First-principles data

| compound | symmetry | system | method | remark | result |
|---|---|---|---|---|---|
| BaCaAg | P21/c | - | DFT (PBEsol) | - | total magnetic moment per atom 0.00 μB per atom |
| CoPdSb2 | P-3m1 | (01-12) surface plane | r2SCAN+rVV10 | - | work function 4.84 eV |
| AgZn2AlS4 | I-42m | - | DFT (r2SCAN) | - | ΔHf -0.94 eV atom⁻¹ |
| tetragonal WSi2 | I4/mmm | - | Ziman's formula (on r2SCAN's electron-phonon coupling, with PBEsol's spin-orbit correction) | - | (1/ρ)(dρ/dT) of the phonon-limited resistivity at room temperature in r2SCAN with any SOC correction 0.420 % per K |
| GdCo2B2 | I4/mmm | - | r2SCAN+DMFT at 600 K with a fixed double counting, paramagnetic, with an assumed rate for phonons | with mostly assumed scattering | ρ(T = 600 K) calculated within DMFT 39.9 μΩ·cm; Seebeck coefficient S of the paramagnetic phase at T = 600 K from DMFT -10 μV/K |
| thiospinel Ni2CoS4 | Fd-3m | - | DFT (r2SCAN) | - | density ρ 4.71 g/cm^3; energy above the convex hull of competing phases 38 meV per atom; cohesive energy Ec 4.18 eV atom⁻¹; electronic density of states at the Fermi level N(EF) 0.39 per eV per atom |
| InAlO3 | P63/mmc | - | PBEsol, with the gap widened to HSE06's | - | ε∞ (scissor-corrected to the HSE06 gap) 3.5; static dielectric constant with the band gap corrected to the HSE06 value 10.0 |
| Ag3ZnIn | P-1 | (11-2) surface plane | DFT (r2SCAN) | - | work function 4.34 eV |
| MgMoTeO6 | P2_12_12 | - | r2SCAN+rVV10 | - | total magnetic moment per atom 0.00 μB per atom |
| Pb2In3Cl7 | Cmc2_1 | - | hybrid DFT (HSE06) | - | calculated smallest valence-to-conduction band separation at the same k-point 3.39 eV |
| Er2Te4O11 | C2/c | - | hybrid DFT (HSE06) | - | ΔHf -1.86 eV atom⁻¹ |
| X2-Y2SiO5 | - | (31-2) surface plane | DFT (r2SCAN) | - | surface formation energy 1.31 J/m2 |
| Cu2ZnSnTe2Se2 | P1 | (110) surface plane | r2SCAN+rVV10 | - | surface formation energy 0.56 J/m2 |
| wolframite-type ScNbO4 | P2/c | - | r2SCANh | without LO-TO splitting | top zone-centre optical mode 835 cm⁻¹ |
| Ir5In2Sn5 | I4mm | (112) surface plane | DFT (r2SCAN) | - | surface formation energy 1.27 J/m2 |
| Cu2ZnSiSe3S | P1 | - | DFT (r2SCAN) | - | modulus of rigidity 33 GPa; tensile modulus 87 GPa |
| CoTi2O5 | Cmcm | - | r2SCAN+U | - | modulus of rigidity 70 GPa; tensile modulus 188 GPa |
| ZnIn2SiN4 | I-42m | - | a photodiode's simulation (drift-diffusion, with HSE06's gap and carriers and r2SCAN's spectrum) | for evenly absorbed light, since the calculation absorbs none | photodetector bandwidth 19.53 GHz; saturation photocurrent per unit area 6875.4 A/cm² |
| Rb3Ta(O2)4 | I-42m | - | DFT (r2SCAN) | - | maximum directional lattice thermal conductivity at room temperature from the Boltzmann transport equation with r2SCAN 0.80 W/m-K |
| wolframite-type ScTaO4 | P2/c | - | r2SCAN+rVV10 | - | density ρ 6.95 g/cm^3; energy above the convex hull of competing phases -74 meV per atom; cohesive energy Ec 7.52 eV atom⁻¹ |
| U3Co2Si7 | Cmmm | - | DFT (r2SCAN) | - | intermediate-to-maximum principal plasma frequency ratio 0.83; integrated solar absorptance A_sol of an optically flat surface 45 %; visible light transmittance of a film 200 nm thick 0.00 %; plasmonic figure of merit −ε′/ε″ at 555 nm 0.00; spectral reflectance at 555 nm 52 %; 555 nm reflectivity contrast between light polarizations 6 points |
| Ba3Ga4O9 | P-1 | - | PBE0 | - | ion-clamped dielectric constant 3.07; lowest optical phonon frequency ω_opt(Γ) 49 cm⁻¹; maximum phonon frequency ω_max at Γ (with NAC) 768 cm⁻¹ |
| SrTa2N4 | Cmcm | - | DFT (r2SCAN) | - | total magnetic moment per atom 0.00 μB per atom |
| Zr3GaC | Cmcm | - | DFT (r2SCAN) | - | density ρ 6.62 g/cm^3; energy above the convex hull of competing phases -27 meV per atom; cohesive energy Ec 6.28 eV atom⁻¹; electronic density of states at the Fermi level N(EF) 0.63 per eV per atom |
| orthorhombic MnNiGe | Pnma | - | DFT (r2SCAN) | - | ΔHf -0.32 eV atom⁻¹ |
| Sc5Ir2Ga5 | Immm | (011) surface | DFT (r2SCAN) | - | surface formation energy 1.42 J/m2 |
| 2H-AgCoO2 | P6_3/mmc | temperature: 300, mass of: Ag, mass: 59.0 | Boltzmann equation in r2SCAN, with Ag's mass set to 59 | - | coherence fraction κC/(κP + κC) at room temperature from r2SCAN BTE calculations with one element's mass modified 0.12 %; relative weight of four-phonon processes in the scattering of heat-conducting phonons at room temperature after changing the mass of one atomic species (r2SCAN Boltzmann transport) 10.9 %; mean free path above which phonons carry half of the heat at room temperature (Boltzmann transport equation, r²SCAN, altered mass for one element) 76.6 nm; κph,a (300 K, r2SCAN BTE, modified mass for one atomic species) 93.90 W/m-K; b-direction κph at room temperature from the Peierls–Boltzmann equation at the r²SCAN level, with one element assigned a different atomic mass 93.90 W/m-K; c-axis lattice thermal conductivity at room temperature from the Boltzmann transport equation in r2SCAN with the atomic mass of one element altered 46.64 W/m-K |
| CaBiO3 | P2_1/c | - | r2SCAN+rVV10 | - | density ρ 6.94 g/cm^3; energy above the convex hull of competing phases 18 meV per atom; cohesive energy Ec 4.72 eV atom⁻¹ |
| AgZn2AlSe4 | I-42m | - | a fit to the RPA's screening (on r2SCAN's bands) | - | screening wave vector 1.22 Å⁻¹ |
| Co4Ru3 | I4/mmm | (101) surface plane | DFT (r2SCAN) | - | surface formation energy 2.53 J/m2 |
| SrCaCd | P4/nmm | - | r2SCAN+rVV10 | - | total magnetic moment per atom 0.00 μB per atom |
| Sr2NbO4 | I4/mmm | - | DFT (PBEsol) | - | calculated energy band gap 0.00 eV |